Computed values

## clean (100) surface of TiN, reaction Mo(MeCp)(CO)2(NO) → O* + C8H7MoNO2* (Mo(MeCp)(CO)2(NO) = dicarbonyl(methylcyclopentadienyl)(nitrosyl)molybdenum) at a full inhibitor layer of aniline (bound by aniline → C6H6N* + ½ H2; 4.5 per nm²), less one molecule per cell,, A = 1.78 nm², P = 10 Pa
transition-state theory on r2SCAN+rVV10 results
remark: not checked against measurements; from a constrained structure, not a true saddle; its electronic state is in doubt; the top may be a constrained point on the way into the layer; with estimated vibrations
activation energy for reaction out of the adsorbed state from the Arrhenius equation at 250 °C: 0.59 eV
log10(ν / s⁻¹) of the reaction out of the adsorbed state at 250 °C: 12.1
common logarithm of the forward reaction rate coefficient (per second, from the adsorbed state) at 250 °C: 6.3

## amorphous Si<sub>3</sub>N<sub>4</sub> with surface densities of 4.3 NH<sub>2</sub> and 4.3 NH per nm², reaction [C9H21NO3Si]H* + HfCl4 → [C9H21NO3Si]HfCl3* + HCl at a full inhibitor layer of (3-aminopropyl)triethoxysilane (bound by APTES → SiC9H22NO3* + H*; 1.7 per nm²), lateral cell area: 1.16 nm²
r2SCAN+rVV10 results
remark: not checked against measurements; from a constrained structure, not a true saddle; its edge-sharing tetrahedra may be unusually reactive; one patch of a glass that a learned potential made; the products lie above the transition state; the reference layer relaxed to a lower form; the slab has a lower form
E<sub>TS</sub> − E(separated reactants): -0.14 eV

## amorphous SiO2 with 4.1 OH per nm², reaction O-[C3H9Si]* + Y(MeCp)3 → O-Y(MeCp)2* + [C3H9Si]MeCp (Y(MeCp)3 = tris(methylcyclopentadienyl)yttrium) at a full inhibitor layer of (dimethylamino)trimethylsilane (bound by SiMe3(NMe2) + H* → SiC3H9* + C2H7N; 2.8 per nm²), less one molecule per cell,, 1.45 nm² cell, gas at 10 Pa
transition-state theory on rev-vdW-DF2//r2SCAN+rVV10 results
remark: not checked against measurements; a higher saddle may lie on the way; from a constrained structure, not a true saddle; one patch of a glass that a learned potential made; the slab has a lower form; with estimated vibrations
common logarithm of the forward reaction rate coefficient (per second, from the adsorbed state) at 250 °C: -20.9

## amorphous HfO2 with 6.7 OH per nm², reaction Hf(NMe2)4 → HfC8H24N4(H)* (in which the surface's O-H bond parts, with what it took from the surface in brackets; Hf(NMe2)4 = tetrakis(dimethylamido)hafnium) at a full inhibitor layer of butyltrihydroxysilane (bound by Si(nBu)(OH)3 + OH* → SiC4H11O3* + H2O; 4.2 per nm²), 1.19 nm² cell, gas at 10 Pa
transition-state theory on r2SCAN+rVV10 results
remark: not checked against measurements; from a constrained structure, not a true saddle; one patch of a glass that a learned potential made; the reference layer relaxed to a lower form; the top may be a constrained point on the way into the layer; with estimated vibrations
log10(ν / s⁻¹) of the reaction out of the adsorbed state at 250 °C: 9.4
common logarithm of the forward reaction rate coefficient (per second, from the adsorbed state) at 250 °C: 0.0

## OH/H-terminated Si<sub>0.5</sub>Ge<sub>0.5</sub>(100) (Si-OH and Ge-H on every dimer, alternating from side to side along the row), reaction MoCl5 → MoCl4* + Cl* (opening one of the surface's Si-Ge bonds), lateral cell area: 1.22 nm²
optB88-vdW//r2SCAN+rVV10 results
remark: r2SCAN+rVV10 missed its lab check on barriers; one random arrangement of the alloy
activation barrier relative to the adsorbed state: 1.12 eV
E<sub>TS</sub> − E(separated reactants): -0.58 eV

## bare W(110) surface, reaction Mo(NMe2)4 → Mo(NMe2)3* + NMe2* (Mo(NMe2)4 = tetrakis(dimethylamido)molybdenum) at a full inhibitor layer of aniline (bound by aniline → C6H6N* + ½ H2; 2.7 per nm²), A = 1.48 nm², P = 10 Pa
transition-state theory on optB88-vdW//r2SCAN+rVV10 results
remark: not checked against measurements; from a constrained structure, not a true saddle; its electronic state is in doubt; the final products' energy is unknown; with estimated vibrations
lg(r<sub>net</sub> / s⁻¹) per site, competing pathways excluded, T = 150 °C: -44.7
lg(r<sub>net</sub> / s⁻¹) per site, competing pathways excluded, T = 250 °C: -37.4
lg(r<sub>net</sub> / s⁻¹) per site, competing pathways excluded, T = 350 °C: -32.3

## bare Ru(0001), reaction [C4H7O]* + MoO2Cl2 → Cl* + [C4H7O]MoO2Cl* at a full inhibitor layer of butanal (bound by butanal → C4H7O* + ½ H2; 3.8 per nm²), 1.57 nm² cell, gas at 10 Pa
transition-state theory on optB88-vdW//r2SCAN+rVV10 results
remark: not checked against measurements; from a constrained structure, not a true saddle; with estimated vibrations
log10 of the rate constant of the reverse reaction in s⁻¹ at 400 °C: 12.0

## bare Cu(111), reaction Hf(MeCp)2Me2 → C14H19Hf* + H* (by C-H scission; Hf(MeCp)2Me2 = dimethylbis(methylcyclopentadienyl)hafnium), 1.48 nm² cell, gas at 10 Pa
transition-state theory on r2SCAN+rVV10 results
remark: this method missed its lab check on sticking probabilities
activation energy for reaction out of the adsorbed state from the Arrhenius equation at 250 °C: 1.12 eV
log10(ν / s⁻¹) of the reaction out of the adsorbed state at 250 °C: 12.7
common logarithm of the forward reaction rate coefficient (per second, from the adsorbed state) at 250 °C: 1.9
log10 of the rate constant of the reverse reaction in s⁻¹ at 250 °C: 4.8
log10 of the reaction probability at 250 °C: -4.6

## bare Mo(110) surface, AlCl3 adsorbed, A = 1.12 nm², P = 10 Pa
transition-state theory on r2SCAN+rVV10 results
log10 θ<sub>eq</sub> of the intact molecule at 250 °C, neglecting reactions: 0.0

## amorphous TiO2 with 4.1 OH per nm², reaction O-H* + TiCl4 → O-TiCl3* + HCl at a full inhibitor layer of acetylacetone (enol) (bound by Hacac + OH* → C5H7O2* + H2O; 2.0 per nm²), 1.46 nm² cell
ωB97M-V//r2SCAN+rVV10 results
remark: not checked against measurements; from a constrained structure, not a true saddle; one patch of a glass that a learned potential made; the products lie above the transition state
E<sub>TS</sub> − E(separated reactants): -0.70 eV
ΔE<sub>TS</sub> = E<sub>TS</sub>(with inhibitor) − E<sub>TS</sub>(without inhibitor), best site on each surface: 0.28 eV

## Si(100)-(2×1), with one H on each dimer atom, carrying the product of Mo(MeCp)(CO)2(NO) → Mo(MeCp)(CO)(NO)* + CO, H2 adsorbed, A = 1.18 nm², P = 10 Pa
transition-state theory on HSE06-D3(BJ)//r2SCAN+rVV10 results
remark: not checked against measurements
log10 θ<sub>eq</sub> of the intact molecule at 250 °C, neglecting reactions: -6.8

## model of the native oxide film on cobalt, wurtzite CoO(0001) with bridging OH at a surface density of 5.7 nm⁻², reaction O-H* + HfCp2Me2 → O-Hf(C5H5)2Me* + CH4 (HfCp2Me2 = bis(cyclopentadienyl)dimethylhafnium), lateral cell area: 1.40 nm²
HSE06-D3(BJ)//r2SCAN+rVV10 results
remark: r2SCAN+rVV10 missed its lab check on barriers; an approximate top, which may be no true saddle; the saddle covers only part of the step
activation barrier relative to the adsorbed state: 0.51 eV
E<sub>TS</sub> − E(separated reactants): -0.36 eV